Simulation summary

- YTa7O19 (space group P-6c2): r²SCAN total magnetic moment per atom 0.00 μ_B/atom
- ThAu2Sn (space group P6_3/mmc): r²SCAN total magnetic moment per atom 0.00 μ_B/atom
- KCuO2 (space group P4/mbm): r²SCAN+U total magnetic moment per atom 0.00 μ_B/atom
- Lu2CrSbO7 (space group Imma): r²SCAN+U (remark: the magnetic order is undecided) total magnetic moment per atom 0.27 μ_B/atom
- Cu3MgS8 (space group R-3): r²SCAN total magnetic moment per atom 0.00 μ_B/atom
- Ga4Al2P4S3 (space group Cmc2_1): r²SCANh total magnetic moment per atom 0.00 μ_B/atom
- Tl2CuCdScTe4 (space group C2/m): r²SCAN total magnetic moment per atom 0.00 μ_B/atom
- NaCuPt2O6 (space group Cmmm): r²SCAN+U (remark: the magnetic order is undecided) total magnetic moment per atom 0.18 μ_B/atom
- HfSi (space group F-43m): HSE06 total magnetic moment per atom 0.00 μ_B/atom
- Bi4Ta6Nb13O13 (space group P4mm): r²SCAN (remark: the magnetic order is undecided) total magnetic moment per atom 0.02 μ_B/atom
- CaLa(O2)2F (space group Pnma): r²SCAN total magnetic moment per atom 0.00 μ_B/atom
- HfTe2O8 (space group P2_1): r²SCAN+rVV10 total magnetic moment per atom 0.00 μ_B/atom